Formula; System; Method; Remark; Apparent activation barrier, referenced to the gas-phase reactant [eV]
the reaction Ru(EtCp)2* → Ru(cyclo[C(CHCH3)CHCHCHCH])(EtCp)* + H* on Ru(0001) precovered with 3.8 CO per nm²; 1.59 nm² cell; optB88-vdW//rev-vdW-DF2; "the same calculation in rev-vdW-DF2 missed its lab check on clean surfaces' barriers; any barrier to entering the layer is left out"; -1.30